crystal & system & theory & remark & result \\
\hline
the gas-phase reaction CuEt → CuH + C2H4 & - & ωB97M(2)//PBE0-D3(BJ) & not checked against measurements & one-step enthalpy of the transition state relative to the reactants at 298 K 168.0 kJ/mol \\
the gas-phase silylation AlCl3 + Si2H6 → Al(SiH3)Cl2 + SiH3Cl & - & PBE0-D3(BJ)//ωB97X-D3(BJ) & not checked against measurements; part of the path wasn't followed, so the barrier may be higher & ΔH‡(298 K) relative to separated reactants on the singlet surface 102.3 kJ/mol \\
gas-phase reaction GeCl3(NHEt) → GeHCl3 + HN=CHMe & - & CCSD(T)//PBE0-D3(BJ) & not checked against measurements & one-step enthalpy of the transition state relative to the reactants at 298 K 292.1 kJ/mol \\
gas-phase reaction Al(N(CH3)2)I2 → AlHI2 + CH3NCH2 & - & ωB97M-V//PBE0-D3(BJ) & this method missed its lab check on main-group barriers; the saddle lies below the separated products & Eyring activation enthalpy at 298 K (single step) 164.2 kJ/mol \\
gas-phase reaction TeCl2 + NH3 → TeCl(NH2) + HCl & - & r²SCAN-D4//PBE0-D3(BJ) & not checked against measurements; the saddle lies below the separated products; the barrier from the reactants' complex may be much higher & ΔH^‡ at 298 K for one step, referenced to isolated reactants 5.3 kJ/mol \\
gas-phase reaction Ba(NEtMe)2 → BaH(NEtMe) + MeN=CHMe & - & ωB97M-V//PBE0-D3(BJ) & not checked against measurements; the saddle lies below the separated products & one-step enthalpy of the transition state relative to the reactants at 298 K 84.8 kJ/mol; ΔG‡ (298 K, 1 bar), one step 84 kJ/mol; ΔG‡ (500 K, 1 bar), one step 83 kJ/mol; ΔG‡ (700 K, 1 bar), one step 82 kJ/mol \\
gas-phase reaction B(OEt)3 → B(OH)(OEt)2 + C2H4 & - & CCSD(T)//PBE0-D3(BJ) & not checked against measurements & one-step enthalpy of the transition state relative to the reactants at 298 K 276.9 kJ/mol \\
gas-phase reaction CoCp(CO) + Si(NH2)4 → CoH(NHSi(NH2)3)Cp(CO) & second reactant: a molecular model of an amino group; surface modeled: silicon nitride & ωB97M-V//ωB97X-D3(BJ) & not checked against measurements & ΔH‡(298 K) relative to separated reactants on the singlet surface 95.1 kJ/mol \\
gas-phase reaction BH3 → BH + H2 & - & r²SCAN-D4//ωB97M-V & not checked against measurements; the saddle lies below the separated products & one-step enthalpy of the transition state relative to the reactants at 298 K 356.8 kJ/mol \\
gas-phase reaction Ni(acac)2 → Ni(acac)(CH3) + CH3C(O)CHCO & acac: acetylacetonate & PBE0-D3(BJ) & the same calculation in ωB97M-V missed its lab check on main-group barriers; the saddle lies below the separated products; a ground state's spin is unsure; a bond opens before this saddle, over an unknown barrier; the products need a change of spin & Eyring activation enthalpy at 298 K (single step) 206.5 kJ/mol; activation entropy at 298 K and 1 bar (one step) 5 J/(mol K) \\
gas-phase reaction SiI3N(C(CH3)(NCH(CH3)2))(CH(CH3)2) → CH3CH(CH3)NC(CH3)NC(CH3)CH3 + SiHI3 & - & r²SCAN-D4//PBE0-D3(BJ) & the same calculation in ωB97M-V missed its lab check on main-group barriers & Eyring activation enthalpy at 298 K (single step) 181.5 kJ/mol \\
the gas-phase reaction MoO2F2 + H2 → MoO2HF + HF & - & ωB97M(2)//PBE0-D3(BJ) & not checked against measurements & ΔH^‡ at 298 K for one step, referenced to isolated reactants 157.6 kJ/mol \\
the gas-phase reaction PH2(NiPr2) → PH2(NHiPr) + propene & - & r²SCAN-D4//PBE0-D3(BJ) & not checked against measurements & one-step enthalpy of the transition state relative to the reactants at 298 K 261.6 kJ/mol \\
the gas-phase ligand exchange TiI4 + SiH2Cl2 → TiClI3 + SiH2ClI & - & PBE0-D3(BJ)//ωB97X-D3(BJ) & not checked against measurements & ΔH‡(298 K) relative to separated reactants on the singlet surface 88.4 kJ/mol \\
the gas-phase reaction HfEt(OMe)3 → HfH(OMe)3 + C2H4 & - & ωB97M(2)//PBE0-D3(BJ) & not checked against measurements & one-step enthalpy of the transition state relative to the reactants at 298 K 150.9 kJ/mol \\
the gas-phase oxidative addition Mo(CO)5 + SiH2Cl2 → Mo(SiH2Cl)Cl(CO)5 & - & r²SCAN-D4//ωB97X-D3(BJ) & the same calculation in ωB97M-V missed its lab check on activation energies & ΔH‡(298 K) relative to separated reactants on the singlet surface 13.3 kJ/mol \\
gas-phase reaction Mo(CO)5 + SiH3OH → MoH(OSiH3)(CO)5 & second reactant: a molecular model of a lone silanol, in its smallest model; surface modeled: silica & r²SCAN-D4//ωB97X-D3(BJ) & not checked against measurements & ΔH‡(298 K) relative to separated reactants on the singlet surface 74.5 kJ/mol \\
gas-phase reaction AsH2(OMe) → AsH3 + HCHO & - & PBE0-D3(BJ) & not checked against measurements & one-step enthalpy of the transition state relative to the reactants at 298 K 279.4 kJ/mol; entropy of activation at 298 K and 1 bar (one step) -2 J/(mol K) \\
gas-phase reaction BH2F → BF + H2 & - & optB88-vdW//PBE0-D3(BJ) & the same calculation in ωB97M-V missed its lab check on main-group barriers & Eyring activation enthalpy at 298 K (single step) 369.3 kJ/mol \\
gas-phase protolysis CoCp2 + HI → CoCpI + CpH & - & PBE0-D3(BJ)//ωB97X-D3(BJ) & the same calculation in ωB97M-V missed its lab check on activation energies & transition-state enthalpy relative to the free reactants at 298 K for the quartet pathway 41.3 kJ/mol \\
gas-phase reaction Cu(dmap)2 + NH3 → Cu(NH2)(dmap) + Hdmap & dmap: 1-dimethylamino-2-propoxo & r²SCAN-D4//PBE0-D3(BJ) & not checked against measurements; the saddle lies below the separated products; the barrier from the reactants' complex may be much higher & ΔH^‡ at 298 K for one step, referenced to isolated reactants 36.1 kJ/mol \\
gas-phase reaction Cu(NMe2) → CuH + MeN=CH2 & - & ωB97M(2)//PBE0-D3(BJ) & not checked against measurements & one-step enthalpy of the transition state relative to the reactants at 298 K 140.2 kJ/mol \\
the gas-phase abstraction RuCl4 + H → RuCl3 + HCl & - & PW6B95-D3(BJ)//ωB97X-D3(BJ) & the same calculation in ωB97M-V missed its lab check on activation energies; a ground state's spin is unsure; a far lower saddle may exist & transition-state enthalpy relative to the free reactants at 298 K for the quartet pathway -157.9 kJ/mol \\
gas-phase reaction SnF4 + NH3 → SnF3(NH2) + HF & - & r²SCAN-D4//PBE0-D3(BJ) & not checked against measurements; the saddle lies below the separated products; the reactants first form a complex; the barrier from the reactants' complex may be much higher & ΔH^‡ at 298 K for one step, referenced to isolated reactants -15.3 kJ/mol \\